Simulation summary

We ran r2SCAN+rVV10//rev-vdW-DF2 on the reaction Ir(cod)(Cp)* → Ir(cyclo[CCHCHCHCH])(cod)* + H* on Ir(211) precovered with 7.7 CO per nm² (1.82 nm² cell, cod: 1,5-cyclooctadiene) (remark: the same calculation in rev-vdW-DF2 missed its lab check on clean surfaces' barriers; the saddle has no imaginary mode on a rigid slab; the barrier may be too low, as DFT didn't follow the whole path; any barrier to entering the layer is left out) and found that its transition-state energy referenced to the vapour-phase reactant is -1.17 eV.

When the reaction Ni(CO)4* → Ni(CO)3* + CO* on Al/Ni-terminated NiAl(110) precovered with 4.3 C2H5 per nm² (0.94 nm² cell) is calculated with RPBE//rev-vdW-DF2 (remark: the layer rearranges into a higher form than its reference, and a lower one may exist; any barrier to entering the layer is left out), the transition-state energy referenced to the vapour-phase reactant is 1.70 eV.

We ran RPBE//rev-vdW-DF2 on the reaction SiH2I2* → SiH2I* + I* on Si-terminated PtSi(011) (axes b < a < c) precovered with 6.3 I per nm² (lateral cell area: 1.58 nm²) (remark: the barrier may be too high, as the path starts above the reactants' lowest state; the layer rearranges into a higher form than its reference, and a lower one may exist) and found that its transition-state energy referenced to the vapour-phase reactant is 3.10 eV.

When the reaction Ru(acac)2(CO)2* → Ru(acac)2(CO)* + CO* on Ru(0001) precovered with 5.7 CO per nm² (1.59 nm² cell, acac: acetylacetonate) is calculated with optB88-vdW//rev-vdW-DF2 (remark: the same calculation in rev-vdW-DF2 missed its lab check on clean surfaces' barriers; any barrier to entering the layer is left out), the transition-state energy referenced to the vapour-phase reactant is -2.37 eV.

When the formation of Rh(CH2CHCH2)2* and CH2CHCH2* from Rh(CH2CHCH2)3* on rhodium (211) precovered with NH at an areal density of 7.9 × 10¹⁴ cm⁻² (lateral cell area: 1.78 nm²) is calculated with rev-vdW-DF2 (remark: this method missed its lab check on clean surfaces' barriers), the transition-state energy referenced to the vapour-phase reactant is -1.56 eV.

When the bond scission NH3(a) → NH2(a) + H(a) on Mo(321) with an ethylbenzene adlayer of 1.2 molecules/nm² (1.67 nm² cell, PhEt: ethylbenzene) is calculated with rev-vdW-DF2 (remark: this method missed its lab check on clean surfaces' barriers; any barrier to entering the layer is left out), the transition-state energy referenced to the vapour-phase reactant is -0.45 eV.

When the reaction TiCpCl3* → TiCl3* + (Cp)* on Si-terminated C54-TiSi2(111) precovered with 7.3 CH3 per nm² (1.36 nm² cell) is calculated with optB88-vdW//rev-vdW-DF2 (remark: the same calculation in rev-vdW-DF2 missed its lab check on clean surfaces' barriers; the surface itself rearranges; counts from the reactant's rearranged layer; the top may be too high, as its layer is in a higher form than the reactant's; may include a further rebuilding of the surface; only an estimate, as no saddle converged), the transition-state energy referenced to the vapour-phase reactant is 2.33 eV and the ΔΔE_TS (covered − clean, each vs. gas phase) is 1.99 eV.

When SiHI3* dissociation to SiHI2* + I* over Si-terminated HfSi(210) (lattice constants b < c < a) is calculated with optB88-vdW//rev-vdW-DF2 (remark: the same calculation in rev-vdW-DF2 missed its lab check; it probably has a faster way to split; further bonds break past the saddle), the transition-state energy referenced to the vapour-phase reactant is -2.52 eV.

When the formation of SiCl3* and Cl* from SiCl4* on the Co/Si-terminated CoSi(100) slab with CO preadsorbed at a surface density of 3.4 nm⁻² (lateral cell area: 1.17 nm²) is calculated with RPBE//rev-vdW-DF2 (remark: any barrier to entering the layer is left out; DFT didn't follow the whole path), the transition-state energy referenced to the vapour-phase reactant is 0.94 eV.

We ran r2SCAN+rVV10//rev-vdW-DF2 on Al(CH3)2Cl* dissociation to Al(CH3)2* + Cl* on the (110) face of Al-terminated Al3Ti carrying 3.6 CH3CH(CH3)O per nm² (lateral cell area: 1.4 nm²) (remark: the same calculation in rev-vdW-DF2 missed its lab check on clean surfaces' barriers; the saddle has no imaginary mode on a rigid slab; the layer rearranges into a higher form than its reference, and a lower one may exist; any barrier to entering the layer is left out) and found that its transition-state energy referenced to the vapour-phase reactant is -0.54 eV.

We ran rev-vdW-DF2 on SiH2I2* dissociation to SiHI2* + H* on the (10-12) face of Si-terminated TaSi2 carrying 7.9 CH3 per nm² (lateral cell area: 1.53 nm²) (remark: this method missed its lab check on clean surfaces' barriers; the layer has a lower arrangement that the search missed; the surface itself rearranges; the saddle is mainly another motion than the bond's breaking) and found that its transition-state energy referenced to the vapour-phase reactant is 0.22 eV.

When the reaction W(CH3)6* → W(CH2)(CH3)5* + H* on Si-terminated tetragonal WSi2(112) precovered with 7.2 H per nm² (1.24 nm² cell) is calculated with optB88-vdW//rev-vdW-DF2 (remark: the same calculation in rev-vdW-DF2 missed its lab check on clean surfaces' barriers; any barrier to entering the layer is left out; only an estimate, as no saddle converged), the transition-state energy referenced to the vapour-phase reactant is 0.00 eV.